Computed values

Q: What does r²SCAN give for the (105) surface of Ta3W4 [I4/mmm]?
A: The surface energy is 3.4 J/m2.

Q: What does r2SCAN+U give for a Zn₉Mn₃(PO₄)₈(12̄0) slab [P1̄, triclinic]?
A: The surface energy is 0.7 J/m2.

Task: estimate the r2SCAN+rVV10 result for a (100) slab of CuSn₂Sb₃ (copper tin antimonide) [Cc, monoclinic].
Answer: surface energy 0.6 J/m2

Q: What does r2SCAN+rVV10 give for a (101̄4) slab of SrGaGe (strontium gallium germanide) [P6₃/mmc, hexagonal]?
A: The surface energy is 0.7 J/m2.

Q: What does r²SCAN give for a (303̄1) slab of Ba-Zn-Ga compound Ba₄Zn₃Ga₅ [P6̄m2, hexagonal]?
A: The surface energy is 0.7 J/m2.

Q: What does r²SCAN give for a (100) slab of YSc₂O₄ (yttrium scandium oxide) [Pm, monoclinic]?
A: The surface energy is 1.3 J/m2.

Q: What does r²SCAN give for a (100) slab of La₂Pd₄GaGe₃ (lanthanum palladium gallium germanide) [P4̄m2, tetragonal]?
A: The surface energy is 1.2 J/m2.

Q: What does r2SCAN+rVV10 give for the (10-1) surface of NaGeSbO5 [C2/c]?
A: The surface energy is 1.5 J/m2.

Task: estimate the r2SCAN+rVV10 result for the (11-20) surface of Mg2TeSe [R3m].
Answer: surface energy 0.5 J/m2

Task: estimate the r²SCAN result for a (011̄8) slab of Mg-Mn-Ni compound Mg₃MnNi₈ [R3m, rhombohedral].
Answer: surface energy 1.9 J/m2

Task: estimate the r²SCAN result for a (110) slab of Zn₃BeTe₄ (zinc beryllium telluride) [I4̄2m, tetragonal].
Answer: surface energy 0.3 J/m2

Q: What does r²SCAN give for the (11-2) surface of Ba2UO5 [C2/c]?
A: The surface energy is 0.6 J/m2.

Q: What does r2SCAN+rVV10 give for the (210) surface of CdBeS2 [Pna21]?
A: The surface energy is 0.6 J/m2.

Q: What does r2SCAN+rVV10 give for a (001) slab of Cs₂CuO₂ (cesium copper oxide) [I4/mmm, tetragonal]?
A: The surface energy is 0.3 J/m2.

Q: What does r²SCAN give for the (11-20) surface of In6Pb [R-3]?
A: The surface energy is 0.3 J/m2.

Q: What does r²SCAN give for the (001) surface of ThRhCd2 [Cmcm]?
A: The surface energy is 1.2 J/m2.